* Fr2Pd3Te4 [Fmmm]: PBEsol transverse speed of sound in a polycrystal 1.038 km/s, elastic Debye temperature 107.4 K
* CoTe2 [C2/m]: r2SCAN density of states within about 0.2 eV of the Fermi level 0.367 states/eV per atom
* Ag2HgGeSeTe3 [Cm], (010) slab, 4.4 Å film: PBEsol electron affinity 4.0 eV
* NaMn3O6 [C2/m]: PBEsol largest spin moment on one atom 2.326 μB
* Au3In5Sb [Imm2], (010) surface, 20.9 Å film: WC work function 4.2 eV
* CeCu2Si2, (100) thin film, about 8 Å thick, with Y for the outermost Ce: MS0 density of states within about 0.2 eV of the Fermi level 0.707 states/eV per atom
* Fe9Ge [C2/m], (010) slab, 7.9 Å film: r2SCAN mean distance to the nearest neighbour 2.436 Å, distance between the film's outermost nuclei 6.389 Å, shortest distance between two atoms 2.401 Å
* Cu2FeSiSe4 [Fmm2], neutral Si vacancy, 32-atom cell: PBEsol mean outward shift of the defect site's first shell of neighbours -0.049 Å, largest shift of a host atom 0.115 Å
* Mn3Ge [I4/mmm], neutral manganese antisite on the germanium site, 32-atom cell, Mn-rich: r2SCAN formation energy 0.4 eV
* MoBiO4 [Pnc2]: HSE06 calculated band gap 0.7 eV
* Ti2MoC2Si [P-6m2], neutral titanium interstitial, 48-atom cell, from the pure elements: r2SCAN-L (remark: doubtful: it includes the strain energy of another functional's geometry) formation energy 0.9 eV
* Ta3Ge2 [P4/mbm], neutral vacant germanium site, 30-atom cell, Ge-rich: PBEsol formation energy 1.5 eV
* Ti2Rh6B [Fm-3m], (111) slab, 18.0 Å film: HISS density of states within about 0.2 eV of the Fermi level 0.526 states/eV per atom
* Sc3In2GaN6 [P-3m1], O substituting for N (next to 3 Ga and 3 In), 1 in 18: r2SCAN lattice constant a 3.193 Å, lattice constant c 15.61 Å, mean distance from the doped site to its 6 nearest neighbours 2.322 Å, change in volume per atom 0.173 %
* CaZnP [C2/m]: HSE06 volume 21 Å³/atom
* PdCo7Si2Ge2 [Pm]: r2SCAN density of states within about 0.4 eV of the Fermi level 0.619 states/eV per atom, spin polarisation near the Fermi level -41.04 %, largest spin moment on one atom 1.280 μB
* Mn4CoAl5 [P4/mmm]: PBEsol+DMFT largest lasting moment of a d shell in the paramagnet 2.548 μB, largest instantaneous moment of a d shell 2.959 μB
* KTlAu2Te2 [P-3m1], (11-20) slab, 4.7 Å film: PBEsol surface energy 0.2 J/m2
* BaAuSn [Imm2], (100) slab, 4.9 Å film: HSE06 calculated band gap 0.4 eV
* Fe2B3 [P6_3/mmc]: r2SCAN density of states within about 0.4 eV of the Fermi level 0.335 states/eV per atom
* TaMoCo5Pt [P1]: PBEsol volume 12 Å³/atom
* Mg3Y4Ir [P4/mmm], neutral vacant iridium site, 32-atom cell: HSE03 density of states within about 0.4 eV of the Fermi level 0.759 states/eV per atom
* wolframite-type ScNbO4 [P2/c], manganese-for-niobium substitution, 1 in 4: r2SCAN net spin moment of the cell 2 μB, largest spin moment on one atom 2.038 μB
* Hf2Ni4ZnGa, (10-10) thin film, about 10 Å thick: HSE06 density of states within about 0.2 eV of the Fermi level 0.425 states/eV per atom
* SiBiTe3 [P-31m], two-dimensional crystal, 1 layer: rVV10 ionization energy 5.5 eV
* Ba5Al5Si [P-6m2], neutral vacant aluminum site (3-fold site), 44-atom cell, from the pure elements: PBEsol formation energy 1.1 eV
* L12 MnPd3 [Pm-3m], (111) surface, 11.1 Å film: PBEsol spin polarisation near the Fermi level -14.79 %, largest spin moment on one atom 4.096 μB
* alpha-As2Te3 [C2/m], gallium-for-arsenic substitution (6-fold site), 1 in 12: r2SCAN+rVV10 substitution energy -0.5 eV
* GaAlO2 [R-3m]: MS1 calculated gap between filled and empty levels 0.000 eV
* La2Ir4ZnGe3 [P-4m2], neutral vacant lanthanum site, 30-atom cell, from the pure elements: r2SCAN formation energy 4.6 eV
* CsCl-type PdAl, tantalum-for-palladium substitution, 1 in 16: optPBE-vdW density of states within about 0.4 eV of the Fermi level 0.363 states/eV per atom
* In2Ga2SSe3 [Pm], sheet, 1 layer: HSEsol calculated smallest direct gap 2.515 eV